First-principles data

Task: estimate the r2SCAN result for Al4CaAs4Se (R3m) (remark: without LO-TO splitting).
Answer: top zone-centre optical mode 382 1/cm

Q: What does HSE06 give for Al3In4P6Sb (Cm) (+3% shear, axes [001] and [010]) (remark: without LO-TO splitting)?
A: The top zone-centre optical mode is 434 1/cm.

Q: What does PBEsol give for VW3 (Immm) (remark: without LO-TO splitting)?
A: The top zone-centre optical mode is 299 1/cm.

Task: estimate the PBEsol result for AgAuSc (I4mm) (uniaxial strain ε = -2% along [110]) (remark: without LO-TO splitting).
Answer: top zone-centre optical mode 223 1/cm

Q: What does r2SCAN give for Ag2HgSnTe4 (I-42m) (remark: without LO-TO splitting)?
A: The top zone-centre optical mode is 181 1/cm.

Task: estimate the r2SCAN result for HfK2Cl2I4 (C2/m) (+2.4% uniaxial deformation along [001], cell otherwise fixed) (remark: without LO-TO splitting).
Answer: top zone-centre optical mode 294 1/cm

Task: estimate the LDA result for SrMg2SbBi (P3m1) (remark: without LO-TO splitting).
Answer: top zone-centre optical mode 238 1/cm

Q: What does PET-OMat-S (machine-learned potential) give for NaGeO6I (P312) ((0001)-plane biaxial strain: -1%) (remark: without LO-TO splitting)?
A: The top zone-centre optical mode is 682 1/cm.

Task: estimate the PBEsol result for NbW2VSi8 (P4/mmm) (remark: without LO-TO splitting).
Answer: top zone-centre optical mode 429 1/cm

Task: estimate the PBEsol result for CuLa2LiO2Te2 (P-4m2) (remark: without LO-TO splitting).
Answer: top zone-centre optical mode 421 1/cm

Q: What does r2SCAN give for Zn4MgSe5 (I-4m2) ((001)-plane biaxial strain: -3%) (remark: without LO-TO splitting)?
A: The top zone-centre optical mode is 356 1/cm.

Task: estimate the r2SCAN result for BiIrTi6 (Pm-3) (ε_biax = +1.5% in the (001) plane, all other strains zero) (remark: without LO-TO splitting).
Answer: top zone-centre optical mode 310 1/cm

Q: What does HSE06 give for Ga2Ag2S3Te (C2) ((010)-plane biaxial strain: -0.75%) (remark: without LO-TO splitting)?
A: The top zone-centre optical mode is 350 1/cm.

Q: What does r2SCAN give for YAuGe (P63mc) (remark: without LO-TO splitting)?
A: The top zone-centre optical mode is 199 1/cm.

Q: What does HSEsol give for Zn2YCaGe2 (P-3m1) (keeping the CaYCu2Ge2 lattice) (remark: without LO-TO splitting)?
A: The top zone-centre optical mode is 254 1/cm.

Q: What does HSE06+D3(BJ) give for Zr2SiAsTe2 (P-4m2) ((001)-plane biaxial strain: +1.5%) (remark: doubtful: it relaxed to a cell whose proportions differ from the given one's by over 8%; without LO-TO splitting)?
A: The top zone-centre optical mode is 360 1/cm.

Task: estimate the PET-MAD-S 1.6 (machine-learned potential) result for WMoTa10 (C2/m) ((001)-plane biaxial strain: +1.5%) (remark: without LO-TO splitting).
Answer: top zone-centre optical mode 185 1/cm

Q: What does r2SCAN give for GaMnP2O8 (C2) (remark: without LO-TO splitting)?
A: The top zone-centre optical mode is 1164 1/cm.

Task: estimate the PET-OMAD-S (machine-learned potential) result for Pb2Mg2Se3Te (Cm) (remark: without LO-TO splitting).
Answer: top zone-centre optical mode 228 1/cm

Q: What does PBEsol give for MgBaO2 (P4/nmm) (at 12 GPa) (remark: without LO-TO splitting)?
A: The top zone-centre optical mode is 639 1/cm.

Task: estimate the PBEsol result for SnBa3S4 (Pmm2) (remark: without LO-TO splitting).
Answer: top zone-centre optical mode 247 1/cm

Q: What does rVV10 give for Bi2SrO4 (C2/m) (uniaxial strain ε = -1% along [001]) (remark: without LO-TO splitting)?
A: The top zone-centre optical mode is 627 1/cm.

Q: What does r2SCAN give for L12 TiAl3 (Pm-3m) (+0.5% biaxial strain in the (001) plane) (remark: without LO-TO splitting)?
A: The top zone-centre optical mode is 358 1/cm.

Task: estimate the PBEsol result for CuZnP2O7 (P1) (remark: without LO-TO splitting).
Answer: top zone-centre optical mode 1116 1/cm